DFT results

Crystal	Symmetry	Method	Result
Ta4GeC2S	P-6m2	r²SCAN	states at the Fermi level per eV per atom of its element (Ta 5d) 0.58; states at the Fermi level per eV per atom of its element (Ge 4s) 0.020; states at the Fermi level per eV per atom of its element (Ge 4p) 0.27; states at the Fermi level per eV per atom of its element (C 2p) 0.083; states at the Fermi level per eV per atom of its element (S 3p) 0.12
trigonal Zr3Ir2	P-3m1	r²SCAN	interband ε2 (0.5 eV) 39; interband ε2 (0.75 eV) 28; interband ε2 (1 eV) 25; interband ε2 (1.25 eV) 23; interband ε2 (1.5 eV) 21; interband ε2 (2 eV) 17